We ran r²SCAN with a full core hole on an O atom (neighbours Ga at 1.89 Å (which has 4 O), In at 2.12 Å (3 O), In at 2.15 Å (5 O); 3.39 Å from the defect) at an O vacancy (charge 0; the missing O was bonded to 2 In and 2 Zn; nearest metals In at 1.5 Å, Zn at 2.3 Å, In at 2.3 Å, Zn at 3.3 Å and Ga at 3.4 Å) in underdense amorphous InGaZnO4 of density 5.24 g/cm³ (remark: such values missed their lab check; a learned potential made the glass) and found that its O K-edge onset energy relative to that of the same atom in the defect-free cell is -0.61 eV and its O K-edge absorption centroid shift relative to the same atom without the defect is -0.27 eV. When the reaction Al(C2H5)3* → Al(C2H5)2* + C2H5* on Al/Ni-terminated NiAl(110) precovered with 3.2 C2H5 per nm² (in-plane cell area 0.94 nm²) is calculated with harmonic transition-state theory on RPBE//rev-vdW-DF2 (remark: the saddle has no imaginary mode on a rigid slab; may be too fast, as any rise to the separated fragments isn't counted; the reactant is unbound in this method, so this means little), the log10(kf/s⁻¹) at 200 °C is 10.7, the log10(kf/s⁻¹) at 300 °C is 11.0 and the log10(kf/s⁻¹) at 400 °C is 11.2. When (cyclopentadienyl)tris(dimethylamido)hafnium adsorbed on a full inhibitor layer of ethanol (bound by EtOH + OH* → C2H5O* + H2O; 5.9 per nm²), less one molecule per cell, on a-HfO2 with a surface OH coverage of 6.7 per nm² (A = 1.19 nm², P = 10 Pa) is calculated with transition-state theory on r²SCAN+rVV10 (remark: not checked against measurements; one patch of a glass that a learned potential made; with estimated vibrations), the log10 of the equilibrium fractional coverage by the intact molecule at 250 °C, ignoring reactions is -7.2. We ran PBE0-D3(BJ)//ωB97X-D3(BJ) on dissociative electron ionisation of an isolated SiFClI2 molecule giving neutral SiFClI, I⁺ and 2 outgoing electrons (remark: not checked against measurements) and found that its thermodynamic threshold (T = 0 K) is 13.42 eV. When IrCl(CO)(a) → Ir(CO)(a) + Cl(a) on IrAl(110)-Al/Ir is calculated with r²SCAN+rVV10//rev-vdW-DF2 (remark: the same calculation in rev-vdW-DF2 missed its lab check), the activation energy (Ea) relative to the adsorbed reactant state is 0.61 eV. We ran ωB97M-V//ωB97X-D3(BJ) on the gas-phase dissociation Mg(iPr-amd)2⁺ → Mg(iPr-amd)⁺ + iPr-amd (iPr-amd: N,N'-diisopropylacetamidinato) (remark: not checked against measurements) and found that its ΔE_diss(0 K) is 3.42 eV. When cyclo[C(C(CH2)2)CH(O)CHC(CH2)CHCH]* → cyclo[C(C(CH2)2)CH(O)CHC(CH)CHCH]* + H* on Ru(0001) is calculated with rev-vdW-DF2 (remark: this method missed its lab check), the activation energy (Ea) relative to the adsorbed reactant state is 1.01 eV. When the gas-phase reaction [GaMe2(NEt2)]2 → 2 GaMe2(NEt2) is calculated with a collision-limit estimate on ωB97M-V//PBE0-D3(BJ) (remark: not checked against measurements), the upper limit of log10 k∞ (k∞ in s⁻¹) at 200 °C is 0.7, the upper limit of log10 k∞ (k∞ in s⁻¹) at 300 °C is 4.1 and the upper limit of log10 k∞ (k∞ in s⁻¹) at 400 °C is 6.4. When a Pca2_1 Hf0.5Zr0.5O2 (111) slab in vacuum (5 cation layers) (alternating hafnium and zirconium planes, polar direction c, 1 by 2 cell of area 91 Å² in which the positive face gains 3 OH⁻ and the negative face gains 3 H⁺) is calculated with one-shot HSE06 on r²SCAN+rVV10 orbitals and geometries (remark: not checked against measurements), the bulk energy difference ΔE, parent phase minus monoclinic (P21/c) phase is 66.1 meV per cation. We ran r²SCAN with HSE06 band edges on B_N in YAl3N4 in Cm (chemically ordered alloy, host site 2a with 2 Al/2 Y coordination, d_avg = 1.99 Å, in the growth limit that most favors the defect, μ_B = -0.57 eV and μ_N = -2.89 eV vs. the elements) (remark: the host itself is unstable; the chemical potentials are unsure; an unsure finite-size correction; not checked against measurements) and found that its E_form at the VBM (q = +6) is -4.82 eV and its E_form at the VBM (q = +4) is -4.37 eV. When the reaction N-H* + SiMe3(NMe2) → N-SiMe3* + HNMe2 (SiMe3(NMe2) = (dimethylamino)trimethylsilane) on amorphous Si3N4 with 4.3 F and 4.3 NH per nm² (1.16 nm² cell) is calculated with ωB97M-V//r²SCAN+rVV10 (remark: not checked against measurements; its edge-sharing tetrahedra may be unusually reactive; one patch of a glass that a learned potential made; the slab has a lower form), the energy of the adsorbed products relative to the separated reactants is -1.04 eV, the reaction energy from the separated reactants to the separated products is -0.55 eV and the byproduct desorption energy, E_des is 0.49 eV. We ran LDA on lanthanum-doped Al0.83Sc0.17N, hexagonal BN-like polymorph with planarity enforced, 12.5% cation-site doping (zero stress, one Al34Sc8La6N48 special quasirandom structure (SQS)) (remark: the same calculation in HSE06 missed its lab check) and found that its calculated band-gap energy (counting any defect levels) is 1.63 eV. When the reaction [CH3][N]1[Si]2[N]([CH3])[C]12[CH3]* → cyclo[C(CH3)N(CH3)SiN(CH3)]* on Ir(111) is calculated with optB88-vdW//rev-vdW-DF2 (remark: the same calculation in rev-vdW-DF2 missed its lab check; an earlier saddle may be higher; further bonds break past the saddle), the activation energy (Ea) relative to the adsorbed reactant state is 1.09 eV. When the gas-phase reaction Ca(tfac)2 → Ca(tfac) + tfac (tfac: trifluoroacetylacetonato) is calculated with a collision-limit estimate on ωB97M(2)//PBE0-D3(BJ) (remark: not checked against measurements), the upper limit of log10 k∞ (k∞ in s⁻¹) at 200 °C is -37.5, the upper limit of log10 k∞ (k∞ in s⁻¹) at 300 °C is -27.3 and the upper limit of log10 k∞ (k∞ in s⁻¹) at 400 °C is -20.2. We ran r²SCAN molecular dynamics on the recoil ejection of C from the surface of bare WC(0001), ending in W (kick along the outward normal to the C atom, which has 6 C-W bonds to the surface and lies 1.35 Å below the highest atom, 0.88 nm² cell at 0 K, one trajectory after a recoil of 12.58 eV) and found that its outward normal displacement of C at t = 3.9 fs is 0.54 angstrom, its outward normal displacement of C at t = 8.64 fs is 1.06 angstrom, its outward normal displacement of C at t = 13.6 fs is 1.51 angstrom, its outward normal displacement of C at t = 18.96 fs is 2.06 angstrom, its outward normal displacement of C at t = 22.82 fs is 2.51 angstrom and its outward normal displacement of C at t = 27.75 fs is 3.04 angstrom. When a C atom (bonded to 3 H and C) of gaseous butanal (free gas-phase molecule) is calculated with PBEsol ΔSCF on r²SCAN+rVV10 geometries, the binding energy Eb of the carbon 1s level with respect to the vacuum level on a scale anchored to one measured peak is 290.82 eV and the EB(C 1s) − EB(C 1s of C bonded to 4 H in gas-phase CH4) is -0.02 eV. When InP in F-43m (in tension along [100], other stresses relaxed) is calculated with r2SCAN, the shortest interatomic distance d(In–P) at the highest stress for pairs that were neighbours before straining is 2.77 angstrom and the maximum In–P bond length at peak stress (bonds as defined in the unstrained crystal) is 2.77 angstrom. When MoOCl4 adsorbed on a full inhibitor layer of bis(dimethylamino)dimethylsilane (bound by SiMe2(NMe2)2 → SiC6H17N2* + ½ H2; 2.0 per nm²), less one molecule per cell, on bare Mo(110) (1.54 nm² cell, gas at 10 Pa) is calculated with transition-state theory on optB88-vdW//r²SCAN+rVV10 (remark: not checked against measurements; with estimated vibrations), the log10 of the equilibrium fractional coverage by the intact molecule at 400 °C, ignoring reactions is 0.0. When Sr-doped monoclinic Hf0.5Zr0.5O2 (P21/c) with Sr on 6.25% of cation sites and charge-compensating vacancies on 3.12% of O sites (in-plane lattice fixed to the polar phase's (001) plane at 0% biaxial strain, most stable orientation of this phase, one Hf15Zr15Sr2O62 special quasirandom structure) is calculated with LDA (remark: not checked against measurements), the shortest axis of the pseudocubic unit cell is 5.002 angstrom, the intermediate pseudocubic lattice constant is 5.219 angstrom and the longest pseudocubic lattice parameter is 5.242 angstrom. When YIrGe in Pnma (r²SCAN geometry, b < a < c setting) is calculated with r²SCAN + Boltzmann transport with a constant relaxation time (remark: this method missed its lab check on Hall coefficients for a constant mean free path; the mean Hall coefficient's sign depends on the scattering that is assumed), the ordinary Hall effect (OHE) coefficient in a weak a-axis magnetic field at 295 K (negative for electrons) is 5.52 ×10⁻¹⁰ m³/C, the low-field ordinary Hall constant at 295 K for a field applied along the b direction (positive if hole-like) is 1.94 ×10⁻¹⁰ m³/C, the low-field ordinary Hall coefficient RH at 295 K for B ∥ c is -3.54 ×10⁻¹⁰ m³/C and the direction-averaged initial slope dρ_H/dB of the ordinary Hall resistivity at 295 K (negative if electron-like) is 1.31 ×10⁻¹⁰ m³/C. We ran DD-RSH-CAM on F on Se's site in 2H-WSe2 in P63/mmc (remark: unreliable, as a larger cell changes the relaxation energy greatly; this method missed its lab check on levels) and found that its average vibrational quantum for electron capture by a centre of charge +1 is 16 meV. When the [010]-tilt symmetric (105) grain boundary in WSi2 (C11b structure) is calculated with PBEsol + Landauer transport (remark: the same calculation in r2SCAN missed its lab check on pure metals' clean boundaries; sensitive to the cell, as the crystal has few channels), the Sharvin-corrected specific resistance is 6.50 fΩ m², the mean electron reflection probability is 52.2 % and the ballistic Landauer conductance per unit area is 0.08035 ×10¹⁵ S/m². When an isolated pair of neutral Nb and Cs atoms (lowest electronic state found, spin-unrestricted) is calculated with scalar-relativistic r²SCAN, the number of excess majority-spin electrons at a distance of 0.35 Å is 0.00, the number of excess majority-spin electrons at a distance of 0.4 Å is 0.00, the number of excess majority-spin electrons at a distance of 0.45 Å is 4, the number of excess majority-spin electrons at a distance of 0.5 Å is 4, the number of excess majority-spin electrons at a distance of 0.6 Å is 0.00 and the number of excess majority-spin electrons at a distance of 0.7 Å is 2. We ran PBE0-D3(BJ)//ωB97X-D3(BJ) on the gas-phase dissociation BCl2(OH2) → BCl2 + H2O (remark: not checked against measurements) and found that its D_0 is 0.37 eV. When adsorption system of COF2 on hydroxylated Al2O3(0001) (α phase), 15.3 bridging OH nm^-2 (molecular adsorbate, areal density 0.73 nm⁻²) is calculated with r²SCAN+rVV10, the surface distortion energy is 0.05 eV, the adsorbate deformation energy is 0.08 eV, the interaction energy of the deformed adsorbate and surface is -0.71 eV, the adsorption energy contribution from nonlocal vdW correlation is -0.20 eV, the change in vibrational zero-point energy (ZPE) due to adsorption is 0.03 eV and the top harmonic vibrational wavenumber of the adsorbate is 1892 1/cm. When a Hf atom (in C6H20Hf2N3O3; bonded to 3 O, and to 2 O of the surface) of the adsorbed product of the step Hf-O-H* + Hf(NMe2)4 → Hf-O-Hf(NMe2)3* + HNMe2 (earlier: HfCl4 binds at O-H and loses Cl as HCl, then H2O replaces the grafted group's Cl with OH, releasing HCl (three times)) on α-cristobalite SiO2(101) slab with single (Q3) silanols at a coverage of 4.9 nm⁻² (coverage = 0.61/nm2) is calculated with r²SCAN ΔSCF on r²SCAN+rVV10 geometries (remark: its lab check passed, but had no case like this; its calibration, in a metal, may not carry over; the product may have lower forms; less sure, as electrons probably drifted into a level that the hole pulls down; less sure for a transition metal in a compound), the Hf 4f7/2 BE (vs. E_vac of the adsorbate-free surface, one-point calibration to experiment) is 22.43 eV. When a Si dangling bond (backed by three Si, a centre of the Pb family) near the interface of HfO2/SiO2 on Si(110) (0.8 Å into the Si from interface 1, the upper (110) face of Si against SiO2) is calculated with HSE06 (remark: one site in one model; this method failed its lab check), the vertical CTL (+1 → 0) referenced to the Si VBM is 0.48 eV, the E_relax after vertical transition (+1 → 0) is 0.30 eV, the vertical CTL (0 → +1) referenced to the Si VBM is -0.14 eV, the E_relax after vertical transition (0 → +1) is 0.31 eV and the configuration-coordinate difference ΔQ between the +1 and 0 charge states is 2.9 amu^½ Å. We ran PBEsol ΔSCF on r²SCAN+rVV10 geometries on a C atom (in a molecule with no bond to the surface; bonded to 3 H and N; one of 2 alike) of intact adsorbed SiMe3(NMe2) on Si(100)-(2×1) slab with one OH at the same end of every dimer in a row and one H at the opposite end (coverage = 0.85/nm2) (remark: its lab check passed, but had no case like this) and found that its C 1s BE (vs. E_vac of the adsorbate-free surface, one-point calibration to experiment) is 290.30 eV. When C_N in wurtzite aluminium nitride (μ_tot(q = +1) = 2 μB, μ_tot(q = 0) = 1 μB) is calculated with HSE06 (remark: such barriers missed their lab check, and real ones can be far lower), the classical barrier for hole capture at charge state 0 (configuration-coordinate diagram) is 0.00 eV and the activation barrier for capture of a hole at charge 0, Marcus model is 0.00 eV. When Sc_In in c-indium sesquioxide (6-coordinate In site, mean In–O bond length 2.19 Å, spin-only moments 1 μB (charge +1) and 0 μB (charge 0)) is calculated with DD-r²SCAN (remark: such values missed their lab check), the effective phonon frequency ħΩ for charge state +1 in the +1/0 configuration coordinate diagram is 27 meV, the energy released on relaxing charge state 0 from the equilibrium geometry of charge state +1 to its own is 1.31 eV, the electron–phonon coupling strength (Huang–Rhys factor) in charge state 0, from the geometry of charge state +1 is 35, the effective phonon frequency ħΩ for charge state 0 in the +1/0 configuration coordinate diagram is 35 meV and the free-to-bound emission linewidth at 0 K (electron capture in charge state +1) is 0.53 eV. We ran ωB97X-D3(BJ) on gaseous NbS2⁺ (singlet, cation of: niobium disulfide) and found that its Hirshfeld charge of the niobium atom is 1.10 e and its Hirshfeld charge q(S) per atom is -0.05 e. We ran r2SCAN on a Si₂Ge≡Ge• centre near the SiO2/relaxed Si0.5Ge0.5(001) interface (0.9 Å into the Si0.5Ge0.5 from interface 1, total charge 0, reaction: Ge• + H2 → Ge-H + H) (remark: one path at one site in one model; the released atom ends up bonded, not free; only H's modes are counted; the same calculation in HSE06 missed its lab check) and found that its ΔE_ZPE‡ (forward, H) is -0.122 eV, its zero-point energy contribution to the forward reaction barrier for deuterium is -0.087 eV, its zero-point vibrational energy correction to the reverse activation barrier, ordinary hydrogen (¹H) is -0.191 eV, its ZPE correction to the reverse activation energy (D) is -0.135 eV, its ZPE correction to the reaction energy (H) is 0.069 eV and its ΔE_ZPE (reaction, D) is 0.048 eV.